DFT results

TeSe in Fm-3m by r²SCAN+rVV10 -> absorption of a small sphere in water (400 to 700 nm) 1.4 μm²/μm³, absorption of a small sphere in water (700 to 1350 nm) 0.24 μm²/μm³
WSc<sub>6</sub>Sb<sub>2</sub> in P-62m by r2SCAN meta-GGA -> absorption of a small sphere in water (400 to 700 nm) 16 μm²/μm³, absorption of a small sphere in water (700 to 1350 nm) 4.0 μm²/μm³
BiPd<sub>3</sub>Ca in Imma by r2SCAN meta-GGA -> absorption of a small sphere in water (400 to 700 nm) 21 μm²/μm³, absorption of a small sphere in water (700 to 1350 nm) 5.4 μm²/μm³
Al<sub>5</sub>Ag<sub>3</sub>La<sub>2</sub> in P-4m2 by r2SCAN meta-GGA -> absorption of a small sphere in water (400 to 700 nm) 16 μm²/μm³, absorption of a small sphere in water (700 to 1350 nm) 4.9 μm²/μm³
GaFrP in Immm by r²SCAN+rVV10 -> absorption of a small sphere in water (400 to 700 nm) 6.0 μm²/μm³, absorption of a small sphere in water (700 to 1350 nm) 3.3 μm²/μm³
SnCdSbAs in I2<sub>1</sub>2<sub>1</sub>2<sub>1</sub> by r²SCAN+rVV10 -> absorption of a small sphere in water (400 to 700 nm) 9.0 μm²/μm³, absorption of a small sphere in water (700 to 1350 nm) 2.8 μm²/μm³
MgCuSbSe<sub>3</sub> in P2<sub>1</sub>/m by r2SCAN meta-GGA -> absorption of a small sphere in water (400 to 700 nm) 6.5 μm²/μm³, absorption of a small sphere in water (700 to 1350 nm) 2.0 μm²/μm³
Pd<sub>2</sub>Co<sub>2</sub>AsP in P4mm by r2SCAN meta-GGA -> absorption of a small sphere in water (400 to 700 nm) 14 μm²/μm³, absorption of a small sphere in water (700 to 1350 nm) 5.2 μm²/μm³
Pt<sub>3</sub>Ni<sub>2</sub>La in P6/mmm by r2SCAN meta-GGA -> absorption of a small sphere in water (400 to 700 nm) 15 μm²/μm³, absorption of a small sphere in water (700 to 1350 nm) 3.6 μm²/μm³
orthorhombic NdRh₃Si₂ in Imma, orthorhombic by r2SCAN meta-GGA -> absorption of a small sphere in water (400 to 700 nm) 16 μm²/μm³, absorption of a small sphere in water (700 to 1350 nm) 4.5 μm²/μm³
Ca<sub>2</sub>As<sub>2</sub>Te in I4/mmm by r²SCAN+rVV10 -> absorption of a small sphere in water (400 to 700 nm) 34 μm²/μm³, absorption of a small sphere in water (700 to 1350 nm) 1.4 μm²/μm³
Ag<sub>4</sub>Pd<sub>4</sub>Mg in I4/mmm by r2SCAN meta-GGA -> absorption of a small sphere in water (400 to 700 nm) 23 μm²/μm³, absorption of a small sphere in water (700 to 1350 nm) 6.1 μm²/μm³
Au<sub>6</sub>MgCa<sub>5</sub> in Immm by r2SCAN meta-GGA -> absorption of a small sphere in water (400 to 700 nm) 37 μm²/μm³, absorption of a small sphere in water (700 to 1350 nm) 4.2 μm²/μm³
Ir<sub>5</sub>MoMg<sub>2</sub>B<sub>2</sub> in P4/mbm by r2SCAN meta-GGA -> absorption of a small sphere in water (400 to 700 nm) 9.4 μm²/μm³, absorption of a small sphere in water (700 to 1350 nm) 4.2 μm²/μm³
Au<sub>4</sub>PdBa<sub>2</sub>Ge<sub>3</sub> in P-4m2 by r2SCAN meta-GGA -> absorption of a small sphere in water (400 to 700 nm) 20 μm²/μm³, absorption of a small sphere in water (700 to 1350 nm) 8.3 μm²/μm³
Pt<sub>8</sub>Pd<sub>2</sub>Ta in C2/m by r2SCAN meta-GGA -> absorption of a small sphere in water (400 to 700 nm) 12 μm²/μm³, absorption of a small sphere in water (700 to 1350 nm) 2.5 μm²/μm³